Calculated properties

* the reaction SiH2F2* → SiHF2* + H* on Rh(211): rev-vdW-DF2 (remark: this method missed its lab check; it probably has a faster way to split; no saddle, as the path falls straight to the products; a reactant or product has no intact minimum; further bonds break past the saddle) energy of the proposed path's top relative to the gas-phase reactant -1.89 eV
* silicon-doped Ga2O3 in the α (R-3c) phase (Si on 6.25% of Ga sites, 2.6×10²¹ Si atoms per cm³), periodic array of neutral dopants, at the undoped r2SCAN lattice, no spin-orbit coupling: DFT-r2SCAN (remark: not checked against measurements) shift of the valence band edge on doping (aligned at the host's cores) -0.024 eV, spectral weight kept by the valence band edge 91 %, share of the valence band edge on Si 0.1 %, shift of the conduction band edge on doping (aligned at the host's cores) -0.147 eV, spectral weight kept by the conduction band edge 99 %, share of the conduction band edge on Si 2.1 %